compound & space group & system & functional & remark & result \\
\hline
polar orthorhombic (Pca21) ZrO2 with Ti on 12.5% of the cation sites & - & clamped to the polar phase's (111) plane at 0% biaxial strain, in its own lowest orientation, one quasi-random Zr28Ti4O64 cell & DFT (LDA) & not checked against measurements & shortest edge of the pseudocubic cell 4.966 Å; middle edge of the pseudocubic cell 4.996 Å; longest edge of the pseudocubic cell 5.190 Å \\
OH(ads) on PF3-precovered Rh(111) with a PF3 areal density of 3.0 × 10^14 cm⁻² & - & slab area 1.01 × 10⁻¹⁴ cm² per cell & r2SCAN+rVV10//rev-vdW-DF2 & the same calculation in rev-vdW-DF2 missed its lab check on clean surfaces; the slab's lower magnetic state isn't used & formation energy (against H2O(g) and H2(g)) -0.18 eV; change in adsorption energy from the clean surface (positive if weaker) 0.00 eV \\
Al (aluminum) & Fm-3m & atomic F_ads on the (111) face, surface: vicinal (332) (unreconstructed), step: B (close-packed, triangular microfacet), terrace width: 13.1 Å, coverage: 1 F/8.5 Å of step, site: mid-terrace fcc hollow, coordination: 3 Al_terrace & DFT-PBEsol & not checked against measurements; on a coarse k-mesh; may be a saddle & energy above its best site in the terrace's middle 0.21 eV \\
InGaZnO4 in a low-density amorphous state at 5.24 g/cm³ & - & In atom (neighbours O at 2.04, 2.11, 2.16 and 2.51 Å; nearest metal Zn at 3.05 Å; 1.94 Å from the defect) with the most spin in its sphere at an O vacancy with one H 4.1 Å away (charge 0; as H on metal; the missing O was bonded to 2 In and 1 Zn; the metals nearest to the vacant site are In at 1.8 Å, In at 1.9 Å, Zn at 2.2 Å, Zn at 2.5 Å and In at 3.5 Å) & LAK on r2SCAN geometries & not checked against measurements; a learned potential made the glass; the isotropic part lacks core polarization; this form is never the stable one in HSE06 & isotropic ¹¹⁵In hyperfine coupling 2721 MHz; principal ¹¹⁵In hyperfine value (smallest in size) 2638 MHz; principal ¹¹⁵In hyperfine value (middle in size) 2643 MHz; principal ¹¹⁵In hyperfine value (largest in size) 2882 MHz \\
F-terminated amorphous HfO2 (6.7 F nm⁻²) & - & surface Hf atom (bonded to 7 O, and to F of the adsorbate; 4.5 Å below the adsorbate-free surface's top heavy atom) beside reacted F2 (split into 2 × F (on Hf)), θ = 0.84 nm⁻² & HSE06 ΔSCF on r2SCAN+rVV10 geometries & its lab check passed, but had no case like this; one small patch, and a learned potential made the glass; the surface is metastable, as it has a lower form; other products may be lower; less sure for a transition metal in a compound & core-level Hf 4f7/2 binding-energy shift (relative to the substrate's own line) 0.19 eV \\
one N atom on free-standing monolayer h-BN with a four-atom hole (one N and its three neighbours) whose 6 rim atoms each carry one H & - & - & HSE06-D3(BJ) on r2SCAN+rVV10 geometries & barely checked against measurements; a lower state that displaces an atom of the sheet isn't counted & binding energy (at its deepest site, against the free atom, positive if bound) 1.58 eV; energy relative to ½ N2 (at its deepest site) 3.29 eV; energy relative to an adatom on the pristine sheet (at its deepest site) -1.38 eV \\
free-standing brookite TiO2 nanosheet with (210) faces and 4 cation layers & - & planes indexed using lattice constants 9.2, 5.4, 5.1 Å, after adsorption of 4 HF on each face of the 73 Å² cell & r2SCAN+rVV10 & not checked against measurements & mean bond length in cation layer 1 (counted from the surface, mean of both faces) 1.929 Å; mean bond length in cation layer 2 (counted from the surface, mean of both faces) 1.943 Å \\
solid Co(C10H16)(C5Me5) (C10H16 has SMILES CC1=C(C)C(C)C(C)=C1C) & - & molecular crystal, space group Pbca, 8 formula units per primitive cell, hypothetical packing copied from the Rh analogue & r2SCAN-D4//rev-vdW-DF2 & the same calculation in rev-vdW-DF2 missed its lab check on differences between like compounds & static sublimation energy (no vibrations) 93.8 kJ/mol; sublimation enthalpy at 298 K (estimated as the static energy minus 2RT) 88.9 kJ/mol; D4 dispersion part of the static sublimation energy 67.5 kJ/mol \\
InAlP2 & P-4m2 & Hf on In's site & DFT (r2SCAN) & - & Bader charge of the Hf atom (defect charge +1) 1.95 e \\
monoclinic zirconium dioxide & - & Ti(Zr)-V(O) complex, charge -1, spin 1/2, on the O site with 3 Zr at a mean 2.09 Å, about C1 symmetry, nucleus: Zr with 6 O at 2.04 to 2.29 Å, 3.36 Å from the atom with the most spin & hybrid DFT (HSE06) & hardly checked against measurements for such a metal; the isotropic part is numerically unsure by about 3 MHz; the isotropic part lacks core polarization & principal ⁹¹Zr hyperfine value (smallest in size) 11.5 MHz; principal ⁹¹Zr hyperfine value (middle in size) 16.2 MHz; principal ⁹¹Zr hyperfine value (largest in size) 20.6 MHz \\
Cu2O (copper(I) oxide) & Pn-3m & N(O)-H(i) complex, charge 0, Cs symmetry, local vibrational mode: the highest of 5, mainly a stretch of N-H & HSE06 at r2SCAN's lattice & the structure may be metastable in r2SCAN & harmonic wavenumber 3109 cm-1 \\
reaction Ru(EtCp)(dmpd)* → Ru(cyclo[C(CH2CH3)CCHCHCH])(dmpd)* + H* on Ru(10-15) precovered with 1.2 (EtCp) per nm² & - & 1.69 nm² cell, dmpd: 2,4-dimethylpentadienyl & harmonic transition-state theory on RPBE//rev-vdW-DF2 & may be too fast, as any rise to the separated fragments isn't counted & log10 of the forward rate constant in s⁻¹ (200 °C) -5.0; log10 of the forward rate constant in s⁻¹ (300 °C) -2.0; log10 of the forward rate constant in s⁻¹ (400 °C) 0.2; log10 of the reaction probability per collision from the gas (300 °C, if the layer doesn't block it) -13.5 \\
AuAl2 (purple plague) & Fm-3m & - & RPBE on rescaled r2SCAN geometries & not checked against measurements & bulk ballistic conductance per area at 300 K (along [1-21]) 0.728 ×10¹⁵ S/m² \\
h-BN & P63/mmc & B on N's site next to Mg on B's site, at the measured lattice, charge -1 & DFT (r2SCAN) & leaves out electrons in basins with no nucleus & Bader charge of B (mean over 2 atoms 3.1 Å from the defect's centre) 2.21 e; Bader charge of N (mean over 3 atoms 3.2 Å from the defect's centre) -2.19 e; Bader charge of N (one atom 3.3 Å from the defect's centre) -2.27 e; Bader charge of B (one atom 3.5 Å from the defect's centre) 2.19 e; Bader charge of N (one atom 3.9 Å from the defect's centre) -2.21 e \\
2H-molybdenum disulphide & - & Se(S)-H(i) complex, 2H polytype, at the measured lattice, charge 0, C1 symmetry, local vibrational mode: the highest of 3, mainly a stretch of S-H & RPBE & - & harmonic wavenumber 1937 cm-1 \\
near-interface N vacancy complexed with 2 H atoms for Si3N4 on the polar faces of Al0.25Ga0.75N & - & d = 1.2 Å into a-Si3N4 from the metal-polar (0001) Al0.25Ga0.75N interface (#1) & DFT (r2SCAN) & one site in one model; not checked against measurements & binding energy (positive if bound) relative to 2 free H atoms (charge +2 before and after) 5.69 eV; binding energy (positive if bound) relative to 2 free H atoms (charge +1 before and after) 5.49 eV; binding energy (positive if bound) relative to 2 free H atoms (charge 0 before and after) 4.48 eV; binding energy (positive if bound) relative to 2 free H atoms (charge -1 before and after) 4.61 eV; binding energy (positive if bound) relative to 2 free H atoms (Fermi level at mid-gap of Al0.25Ga0.75N) 5.49 eV; binding energy (positive if bound) relative to 2 free H atoms (Fermi level at the CBM of Al0.25Ga0.75N) 4.61 eV \\
MoO2Br2(ads) → MoOBr2(ads) + O(ads) on Mo3Si(110) (Si termination, Si precoverage 8.9 nm⁻²) & - & slab area 1.35 × 10⁻¹⁴ cm² per cell & rev-vdW-DF2 & this method missed its lab check on clean surfaces' barriers & activation barrier from the adsorbed reactant 0.35 eV; energy of the transition state relative to the gas-phase reactant -2.33 eV; energy of the transition state less that on the clean surface, both relative to the gas 0.28 eV \\
transition state for the insertion reaction SiH2I2 + SiF2 → SiH2ISiF2I in the gas phase & - & singlet reaction channel & ωB97X-D3(BJ) & - & Si-I distance (breaking bond) 2.60 Å; Si-I Mayer bond order (breaking bond) 0.80; Si-Si distance (forming bond) 2.53 Å; Si-Si Mayer bond order (forming bond) 0.64; Si-I distance (forming bond) 2.73 Å; Si-I Mayer bond order (forming bond) 0.60 \\
orthorhombic HfO2 (Pbcn, nonpolar) with cation substitution levels of 12.5% Al and 6.25% Si and a compensating O-site vacancy fraction of 3.12% & - & stress-free, Hf26Al4Si2O62 SQS supercell, one configuration & DFT-PBEsol & not checked against measurements & energy relative to the polar Pca21 phase -21.1 meV per formula unit \\
pristine TiN(100) & - & surface Ti atom (bonded to 5 N, and to C of the adsorbate; 0.1 Å above the adsorbate-free surface's top heavy atom; one of 2 alike) beside the adsorbed product of the step ZnEt* → Zn* + Et* (earlier: ZnEt2 dissociates at its bond to Et), θ = 0.86 nm⁻² & PBEsol ΔSCF on r2SCAN+rVV10 geometries & its lab check passed, but had no case like this; its calibration, in a metal, may not carry over; the product may have lower forms & core-level Ti 2p3/2 binding energy (from the Fermi level, calibrated to one measured line) 455.00 eV \\
wurtzite gallium nitride & - & B(Ga)-In(Ga) complex, charge 0, C1 symmetry, local vibrational mode: the highest of 7 found about its light atoms & DFT (r2SCAN) & the defect has a further local mode, which wasn't calculated; may lie within the host's longitudinal optical band & share of the mode's kinetic energy (on the defect's B) 0.49; share of the mode's kinetic energy (on an N 1.69 Å from the defect's B) 0.10; share of the mode's kinetic energy (on an N 1.68 Å from the defect's B) 0.08; share of the mode's kinetic energy (on an N 1.64 Å from the defect's B) 0.07; share of the mode's kinetic energy (on an N 1.62 Å from the defect's B) 0.05; angle of the motion from the c axis (for the defect's B) 77 degrees \\
WS2 (2H polytype, P63/mmc) containing 7.7×10²⁰ Ru atoms per cm³ on 4.17% of its W lattice sites & - & bulk, neutral dopants in a periodic supercell, pristine r2SCAN+rVV10 lattice constants, C2v site symmetry, SOC neglected & LAK on r2SCAN+rVV10 geometries & not checked against measurements; another form is close in energy, and other methods may prefer it & shift on doping of the lowest level into which the conduction band edge splits -0.387 eV; spectral weight of the lowest level into which the conduction band edge splits 10 %; shift on doping of the second-lowest level into which the conduction band edge splits -0.211 eV; spectral weight of the second-lowest level into which the conduction band edge splits 10 %; shift on doping of the third-lowest level into which the conduction band edge splits -0.022 eV; spectral weight of the third-lowest level into which the conduction band edge splits 36 % \\
clean Co(0001) & - & etch step CF4(g) → CF3 (near the surface, with no covalent bond to it) + F (on 3 Co) (CF4 breaking its C-F bond), periodic surface cell, 0.84 nm² in area & r2SCAN+rVV10 & not checked against measurements & activation barrier (from the adsorbed state) 1.53 eV; transition-state energy (relative to the separated reactants) 1.31 eV; reverse barrier 0.40 eV; overall barrier (largest rise from any state to a later one) 1.53 eV \\
DB_Si (Si2O back-bond configuration) with added S near the HfO2/Si(001) interface & - & 0.5 Å into the silicon from its upper (001) interface with HfO2 (interface 1) & hybrid DFT (HSE06) & one site in one model; the passivant also bonds to other atoms & net spin moment (charge state 0) 1 μB; length of the S atom's shortest bond, to Si (charge state 0) 2.062 Å; intrinsic atomic orbital (IAO) charge of the S atom (charge state 0) -0.39 e; largest Hirshfeld spin of one atom, on S (charge state 0) 0.28 μB \\
Ge dangling bond with two Ge and one O back bonds near the Ge(001)/GeO2 interface & - & 0.9 Å into the Ge from interface 1, total charge -1, reaction: Ge-H → H in one of that atom's back bonds & HISS & one path at one site in one model; a carrier stays in the bands, so the reacting atoms have another charge; not checked against measurements & forward barrier 1.64 eV; reverse barrier 0.70 eV; reaction energy (final less initial state) 0.94 eV \\
zinc blende ZnS & F-43m & Na(Zn)-V(S) complex, charge +1, atom: Na with 3 S at 2.63 Å, part of the defect & HSE06 ΔSCF on r2SCAN geometries & such values missed their lab check, which had only other elements & core-level Na 1s binding-energy shift (relative to Na on Zn's site at charge -1) 2.56 eV \\
antipolar orthorhombic (Pbca) Hf0.5Zr0.5O2 with Er on 6.25% of the cation sites and compensating vacancies on 1.56% of the O sites & - & clamped to the polar phase's (111) plane at +2% biaxial strain, in its own lowest orientation, one quasi-random Hf15Zr15Er2O63 cell & DFT (LDA) & not checked against measurements & shortest edge of the pseudocubic cell 5.033 Å; middle edge of the pseudocubic cell 5.081 Å; longest edge of the pseudocubic cell 5.237 Å \\
reaction Al(C2H5)3(g) + 1/3 [CuI]3(g) → Cu(s) + Al(C2H5)2I(g) + 1/2 C2H4(g) + 1/2 C2H6(g) & - & - & CCSD(T) with measured sublimation enthalpies & - & reaction enthalpy at 298 K -0.61 eV \\
reaction Zr(N(CH3)2)3Cp(g) + 2 SiH3CH3(g) → ZrSi2(s) + 3 CH3NCH2(g) + 7/2 C2H4(g) + 3 H2(g) & - & - & optB88-vdW//rev-vdW-DF2 & this method missed its lab check, putting depositions too far uphill & electronic reaction energy 5.82 eV; reaction free energy with each gas at 1 bar (200 °C) 1.04 eV; reaction free energy with each gas at 1 bar (300 °C) 0.15 eV; reaction free energy with each gas at 1 bar (400 °C) -0.75 eV \\
oxygen-vacancy–chlorine complex near the interface of an amorphous HfO2 film on amorphous SiO2 & - & d_int = 5.5 Å (in a-HfO2, from interface #1) & HISS & one site in one model; not checked against measurements & binding energy (positive if bound) relative to a free Cl atom (charge +1 before and after) 4.15 eV; binding energy (positive if bound) relative to a free Cl atom (charge 0 before and after) 3.57 eV \\
a single Sb adatom at an A step (with a square microfacet) of Re(0001) & - & - & r2SCAN+rVV10 & - & energy at the step's foot relative to the terrace -1.178 eV \\
amorphous Si2N2O surface with 1.7 NH2/nm², 3.4 OH/nm² and 3.4 NH/nm² & - & etch step (*N)(*O)2SiF + HF(g) + H2O(g) → (*N)(*O)SiF2 + *OH + H2O(g) (HF breaking the Si-O back bond, with H2O as the proton's relay), reactive Si (initial bond lengths to F, O, O, N of 1.59, 1.62, 1.62, 1.70 Å), scission of the 1.62 Å bond, 1.18 nm² supercell & rev-vdW-DF2//r2SCAN+rVV10 & not checked against measurements; its edge-sharing tetrahedra may be unusually reactive; one patch of a glass that a learned potential made; one site of one small amorphous model; the surface is metastable, as it has a lower form & reaction energy (from the separated reactants to the separated products) -0.06 eV; reaction energy (from the separated reactants to the adsorbed products, before desorption) -0.64 eV \\